WB4 (P63/mmc) / LDA / average volume per atom 8.1 A^3/atom
MgLu2GeO6 (R3), -2.4% biaxial strain parallel to (0001) / r2SCAN / lowest Γ-point phonon frequency excluding acoustic modes (imaginary reported as negative) 131.4 cm⁻¹ / average electronic part of the relative permittivity 3.820 / polarization-averaged long-wavelength refractive index 1.954 / Δn (n_e − n_o) -0.026
MgCd2Sn2Se5 (R3m) / rMS-RPBEl / ΔH_f -0.52 eV/atom
Cu2GaBTe4 (I-4), +0.5% uniaxial strain along [100] / r2SCAN / average volume per atom 24.5 A^3/atom
AuMnS2 (R-3m) / LDA+SOC / calculated VBM–CBM gap 0.00 eV
VPdNi2Ge2 (P4mm), under an applied pressure of 10 GPa / HISS / N(E) within ~0.2 eV of E_F 0.392 states/eV per atom
ZrCu2Al (P63/mmc) / PBEsol / compression modulus 141 GPa
Cu2CaGeTe4 (I-42m), -0.8% biaxial strain parallel to (100) / LDA / calculated direct gap E_g,dir 0.668 eV
SrPbS2O8 (P-3m1) / MACE-MPA-0 (machine-learned potential) (remark: without LO-TO splitting) / highest Γ-point phonon frequency 1119 cm⁻¹
SrCa3Ag6Ge2 (R3m) / r2SCAN / lowest Γ-point phonon frequency excluding acoustic modes (imaginary reported as negative) 26.87 cm⁻¹
Cd5SSe4 (I-4m2) / PET-MAD-S 1.6 (machine-learned potential) (remark: without LO-TO splitting) / highest Γ-point phonon frequency 258 cm⁻¹
PdAu2In (I-4m2) / HSE06 / ΔH_f -0.36 eV/atom
V2MoPd (P4/mmm) / PBEsol (remark: without LO-TO splitting) / highest Γ-point phonon frequency 287 cm⁻¹
Au2Se (P-3m1) / r2SCAN / lowest Γ-point phonon frequency excluding acoustic modes (imaginary reported as negative) 88.49 cm⁻¹
GeAsSe (Pnna) / LDA / ΔH_f -0.13 eV/atom
La2InGe3Al4 (Amm2) / r2SCAN / compression modulus 67 GPa
NaCd2AlS4 (I-42m), lattice fixed to that of AgCd2AlS4 / PBEsol (remark: without LO-TO splitting) / highest Γ-point phonon frequency 446 cm⁻¹
inverse Heusler Mn2RuSn (F-43m) / optPBE-vdW / ΔH_f 0.13 eV/atom
Ba2CdSe2F2 (P-4m2) / r2SCAN / lowest Γ-point phonon frequency excluding acoustic modes (imaginary reported as negative) 60.75 cm⁻¹ / average electronic part of the relative permittivity 4.493 / polarization-averaged long-wavelength refractive index 2.120 / Δn (n_e − n_o) -0.185
zincblende CdS, +1% [001] uniaxial strain / HISS / calculated direct gap E_g,dir 2.551 eV [expt.: unstrained CdS (sphalerite, F-43m): band gap = 2.4 eV]
HfTi3S8 (R-3m) / PET-OMAD-S (machine-learned potential) / Debye temperature from elastic constants 330.1 K
niggliite (PtSn) / HISS (remark: without LO-TO splitting) / highest Γ-point phonon frequency 200 cm⁻¹
InGa4Sb5 (R3m), under an applied pressure of 1.5 GPa / PET-OMAD-S (machine-learned potential) / average volume per atom 28.8 A^3/atom
SnSi7C8 (R3m) / vdW-DF-cx / calculated VBM–CBM gap 0.55 eV
NiAgAl2 (Fm-3m) / HSE06 / compression modulus 136 GPa
PdNi2Ge4 (R-3m), +4.5% biaxial strain in the (0001) plane / r2SCAN / N(E) within ~0.2 eV of E_F 0.350 states/eV per atom / strain-induced change in total energy 46.13 meV per atom / half-trace of the in-plane stress tensor (compression negative) 9.924 GPa
MoSi2-type Ti2Pd (I4/mmm), -0.75% biaxial strain in the (110) plane / PBEsol / N(E) within ~0.2 eV of E_F 0.606 states/eV per atom / Fermi velocity averaged over the Fermi surface 4.221 10⁵ m/s / strain-induced change in total energy 1.294 meV per atom / half-trace of the in-plane stress tensor (compression negative) -1.893 GPa
TaNbTiSi6 (P2) / PET-MAD-S 1.6 (machine-learned potential) / ΔH_f -0.51 eV/atom
CuY2S3 (P-3m1) / PBEsol (remark: doubtful: the cell is unstable against strain in DFT) / C11 134.7 GPa / C12 83.02 GPa / C13 67.27 GPa / C33 136.0 GPa / C44 -2.81 GPa
SnSi3 (R3m), lattice fixed to that of GeSi3 / mTASK (remark: doubtful: so small a gap may close between the k-points) / calculated VBM–CBM gap 0.05 eV
NbAg4 (I4/m), -1% biaxial strain parallel to (001) / PET-OMAD-S (machine-learned potential) (remark: without LO-TO splitting) / highest Γ-point phonon frequency 188 cm⁻¹
Na4AlInI6 (C2/m) / PET-OMat-S (machine-learned potential) / G_Hill 7.06 GPa / Hill-averaged Young's modulus 18.18 GPa / ω_max(Γ) of the simulation cell 148.6 cm⁻¹ / ΔH_mix relative to Na2AlI3 (Immm) and Na2InI3 (Immm) 0.467 meV per atom / VRH Poisson's ratio 0.288 / longitudinal sound velocity v_l (polycrystalline) 2.522 km s⁻¹